First-principles data

| Formula | Space group | System | experiment | Method | Remark | Result |
|---|---|---|---|---|---|---|
| ZrWSnS₆ | Cm | - | - | r²SCAN+D3(BJ) | - | density 5.083 g/cc; mean nearest-neighbor separation 2.468 Å; length of lattice vector a 13.14 Å; length of lattice vector b 3.506 Å; length of lattice vector c 8.592 Å; lattice parameter β (conventional cell) 104.7 ° |
| BeZn₆S₇ | R3m | - | - | r²SCAN | - | density 3.942 g/cc; mean nearest-neighbor separation 2.281 Å; length of lattice vector a 3.760 Å; length of lattice vector c 64.58 Å; mean Be-site bond distance (CN = 4) 2.215 Å |
| Ge₃SSe₃Te₂ | P3m1 | - | - | r²SCAN+D3(BJ) | - | density 5.728 g/cc; mean nearest-neighbor separation 2.593 Å; length of lattice vector a 3.611 Å; length of lattice vector c 19.06 Å; mean Ge-site bond distance (CN = 6) 2.627 Å |
| HfSi2C3 | P3m1 | - | - | r²SCAN+rVV10 | - | density 6.507 g/cc; mean nearest-neighbor separation 1.871 Å; length of lattice vector a 2.868 Å; length of lattice vector c 9.696 Å; mean Hf-site bond distance (CN = 7) 2.799 Å |
| Ni2Pd8Ga | C2/m | spins alternating (110) planes | - | PBEsol | - | density 11.38 g/cc; mean nearest-neighbor separation 2.609 Å |
| In8Bi2AsP3 | Pm | - | - | r²SCAN | - | density 7.090 g/cc; mean nearest-neighbor separation 2.808 Å; length of lattice vector a 6.979 Å; length of lattice vector b 3.994 Å; length of lattice vector c 12.84 Å; lattice parameter β (conventional cell) 100.3 ° |
| In7N3Sb2As2 | P1 | - | - | r²SCAN | - | density 6.303 g/cc; mean nearest-neighbor separation 2.372 Å; length of lattice vector a 6.976 Å; length of lattice vector b 6.990 Å; length of lattice vector c 7.014 Å; average distance from the In site to its first coordination shell 2.336 Å |
| CoMoIrRh | Pmmm | - | - | r²SCAN | - | density 14.01 g/cc; mean nearest-neighbor separation 2.651 Å; length of lattice vector a 3.723 Å; length of lattice vector b 3.776 Å; length of lattice vector c 3.794 Å; mean Co-site bond distance (CN = 12) 2.662 Å |
| ordered Si₀.₅Sn₀.₅ | P6₃mc | - | - | HSE06 | - | density 4.498 g/cc; mean nearest-neighbor separation 2.600 Å; length of lattice vector a 4.244 Å; length of lattice vector c 20.85 Å; mean Sn-site bond distance (CN = 4) 2.601 Å |
| Cu₂HgSnS₄ | Aem2 | - | Cu2HgSnS4 (tetragonal, I-42m): density = 5.66 g/cm³ (calculated from X-ray cell) | r²SCAN | - | density 5.532 g/cc; mean nearest-neighbor separation 2.324 Å; length of lattice vector a 7.901 Å; length of lattice vector b 7.903 Å; length of lattice vector c 11.05 Å |
| TiHfIn | P4/nmm | - | - | r²SCAN | - | density 8.851 g/cc; mean nearest-neighbor separation 2.887 Å; length of lattice vector a 4.127 Å; length of lattice vector c 7.515 Å; mean Ti-site bond distance (CN = 9) 3.013 Å |
| Co4CO | Fdd2 | - | - | PBEsol | - | density 7.515 g/cc; mean nearest-neighbor separation 1.828 Å; length of lattice vector a 8.305 Å; length of lattice vector b 8.422 Å; length of lattice vector c 6.665 Å; mean O-site bond distance (CN = 6) 2.172 Å |
| Sn₈S₅SeTe₂ | P2/m | - | - | r²SCAN | - | density 5.608 g/cc; mean nearest-neighbor separation 2.939 Å; length of lattice vector a 7.330 Å; length of lattice vector b 4.235 Å; length of lattice vector c 13.98 Å; lattice parameter β (conventional cell) 99.91 ° |
| Pt2PSb2Cl | P21 | - | - | r²SCAN | - | density 9.319 g/cc; mean nearest-neighbor separation 2.511 Å; length of lattice vector a 6.332 Å; length of lattice vector b 6.200 Å; length of lattice vector c 6.418 Å; lattice parameter β (conventional cell) 98.05 ° |
| Fe2CoNi3 | P2/m | - | - | r²SCAN | - | density 8.714 g/cc; mean nearest-neighbor separation 2.473 Å; length of lattice vector a 4.333 Å; length of lattice vector b 2.489 Å; length of lattice vector c 6.126 Å; lattice parameter β (conventional cell) 90.07 ° |
| Hg₄SSe₂Te | Pmm2 | - | - | r²SCAN | - | density 7.706 g/cc; mean nearest-neighbor separation 2.672 Å |
| Cd4La3YPd8 | R-3m | - | - | PBEsol | - | density 9.022 g/cc; mean nearest-neighbor separation 2.789 Å; length of lattice vector a 9.229 Å; length of lattice vector c 13.52 Å; mean Y-site bond distance (CN = 8) 3.006 Å |
| Co₃Pd₅ | P2/m | - | - | PBEsol | not the ground state | density 11.12 g/cc; mean nearest-neighbor separation 2.595 Å; length of lattice vector a 5.304 Å; length of lattice vector b 3.762 Å; length of lattice vector c 5.308 Å; lattice parameter β (conventional cell) 91.80 ° |
| ZrMn₂Zn₃ | P4/mmm | - | - | PBEsol | not the ground state | density 7.586 g/cc; mean nearest-neighbor separation 2.615 Å; length of lattice vector a 3.038 Å; mean Mn-site bond distance (CN = 14) 2.774 Å |
| Ru₂PtPdNi₄ | Pmm2 | - | - | r²SCAN | - | density 12.25 g/cc; mean nearest-neighbor separation 2.537 Å; length of lattice vector a 3.682 Å; length of lattice vector b 3.745 Å; length of lattice vector c 7.256 Å; mean Ru-site bond distance (CN = 12) 2.607 Å |
| ordered Hg₀.₂₅Zn₀.₇₅Se | P4̄m2 | - | - | PBEsol | - | density 6.183 g/cc; mean nearest-neighbor separation 2.472 Å; length of lattice vector a 4.060 Å; length of lattice vector c 11.61 Å; mean Hg-site bond distance (CN = 4) 2.638 Å |
| BaSr₂FeO₅ | Immm | collinear AFM, moments changing sign from one (110) plane to the next | - | PBEsol | - | density 5.822 g/cc; mean nearest-neighbor separation 2.138 Å |
| LaNi₄Co | Cmmm | - | - | PBEsol | - | density 8.724 g/cc; mean nearest-neighbor separation 2.480 Å; length of lattice vector a 4.989 Å; length of lattice vector b 8.422 Å; length of lattice vector c 3.919 Å; mean Co-site bond distance (CN = 8) 2.416 Å |
| Cs₂NaLi₂Br₅ | P1 | Cm ordered phase | - | PBEsol | - | density 3.582 g/cc; mean nearest-neighbor separation 2.821 Å |